{"formula": "GaN", "case": "B_{Ga}-Mn_{Ga}, charge-state-specific ground-state geometry", "xc": "HSE", "remark": "not checked against measurements", "relaxation volume for q = -1, EF at the VBM [Å^3]": -9.2, "relaxation volume for q = -1, EF at the CBM [Å^3]": -15.3, "sensitivity of the defect formation energy to biaxial tensile strain in the (001) plane, charge state -1, electron chemical potential at the VBM [meV/%]": 187, "dE_f/dε for uniaxial stress ∥ [100] (ε > 0 in tension, q = -1, EF = E_VBM, min. over orientations) [meV/%]": 41, "formation energy change per unit tensile strain under [100] uniaxial stress, highest value over orientations, q = -1, EF at the valence band maximum [meV/%]": 77}
{"formula": "monoclinic HfO2", "case": "Mg_{Hf}-Ta_{Hf}, charge-state-specific ground-state geometry", "xc": "r²SCAN", "remark": "not checked against measurements", "relaxation volume for q = -1, EF at the VBM [Å^3]": -2.8, "relaxation volume for q = -1, EF at the CBM [Å^3]": -3.7, "sensitivity of the defect formation energy to biaxial tensile strain in the (001) plane, charge state -1, electron chemical potential at the VBM [meV/%]": 52, "strain derivative of the defect formation energy under uniaxial tension along [100], charge state -1, Fermi level at the VBM [meV/%]": -24}
{"formula": "alpha-quartz SiO2", "sg": "P3221", "case": "Hf_{Si}-Zr_{Si}, charge-state-specific ground-state geometry", "xc": "HSE", "remark": "the pair may not be bound; not checked against measurements", "relaxation volume in charge state 0 [Å^3]": 42.9, "rate of change of formation energy with (001) in-plane biaxial tensile strain at charge 0 [meV/%]": -169, "dE_f/dε for uniaxial stress ∥ [100] (ε > 0 in tension, q = 0, min. over orientations) [meV/%]": -119, "strain derivative of the defect formation energy for uniaxial stress along [100] (tensile strain positive), charge state 0, maximum over defect orientations [meV/%]": -56}
{"formula": "alpha-Al2O3", "sg": "R-3c", "case": "Cl on O's site next to Zn on Al's site, in its lowest form at each charge", "xc": "r²SCAN", "remark": "not checked against measurements", "relaxation volume for q = +1, EF at the VBM [Å^3]": 17.0, "relaxation volume for q = +1, EF at the CBM [Å^3]": 24.9}
{"formula": "Si", "case": "B_{Si}-Bi_{Si}, charge-state-specific ground-state geometry", "xc": "HSE", "relaxation volume in charge state 0 [Å^3]": -1.8, "rate of change of formation energy with (001) in-plane biaxial tensile strain at charge 0 [meV/%]": 14, "dE_f/dε for uniaxial stress ∥ [110] (ε > 0 in tension, q = 0, min. over orientations) [meV/%]": -1, "strain derivative of the defect formation energy for uniaxial stress along [110] (tensile strain positive), charge state 0, maximum over defect orientations [meV/%]": 14}
{"formula": "cubic Cu2O", "sg": "Pn-3m", "case": "Cl_{O}-Mg_{Cu}, charge-state-specific ground-state geometry", "xc": "DD-r2SCAN", "remark": "not checked against measurements", "relaxation volume for q = -1, EF at the VBM [Å^3]": -6.9, "relaxation volume for q = -1, EF at the CBM [Å^3]": -10.3}
{"formula": "sinoite (Si2N2O)", "case": "C_{i} defect, in the lowest-energy configuration along its migration path", "xc": "HSE", "remark": "a rival form or path lies close; not checked against measurements", "relaxation volume in charge state 0 [Å^3]": 6.9}
{"formula": "MgO", "sg": "Fm-3m", "case": "Ga on Mg's site next to a vacancy of Mg, in its lowest form at each charge", "xc": "HSEsol", "remark": "not checked against measurements", "relaxation volume for q = -1, EF at the VBM [Å^3]": 0.3, "relaxation volume for q = -1, EF at the CBM [Å^3]": -9.8, "minimum dE_f/dε over defect orientations for biaxial tensile strain in the (001) plane, q = -1, EF at the VBM [meV/%]": -11, "biaxial strain coefficient of the defect formation energy ((001) plane, tensile positive), highest value over all orientations, charge state -1, Fermi energy at the valence-band edge [meV/%]": 6, "dE_f/dε for uniaxial stress ∥ [110] (ε > 0 in tension, q = -1, EF = E_VBM, min. over orientations) [meV/%]": -5, "formation energy change per unit tensile strain under [110] uniaxial stress, highest value over orientations, q = -1, EF at the valence band maximum [meV/%]": 11}